DFT results

freestanding (100)-oriented monoclinic HfO$_2$ (P21/c) thin film with a thickness of 6 cation layers, surface loading of 2 NH$_3$ for every 27 Å² of each face by one-shot HSE06 on r2SCAN+rVV10 orbitals and geometries (remark: not checked against measurements; sensitive to the arrangement of H; the k-mesh can miss a band edge) -> ionisation energy I (mean of top and bottom faces) 5.24 eV
freestanding (001)-oriented monoclinic Hf$_{0.5}$Zr$_{0.5}$O$_2$ (P21/c) thin film with a thickness of 12 cation layers, alternating Hf and Zr planes, bare surfaces by one-shot HSE06 on r2SCAN+rVV10 orbitals and geometries (remark: this method missed its lab check; the k-mesh can miss a band edge) -> ionisation energy from the bulk band edge (face with the higher vacuum level) 8.54 eV, IE from the bulk valence band edge (lower-E$_{vac}$ face) 8.25 eV
a free-standing (101) film of 10 cation layers cut from tetragonal (P42/nmc) ZrO2, indexed on a 3.6 × 3.6 × 5.2 Å cell, bare by one-shot HSE06 on r2SCAN+rVV10 orbitals and geometries (remark: this method missed its lab check; the k-mesh can miss a band edge) -> ionization energy from the bulk VBM averaged over both surfaces 8.27 eV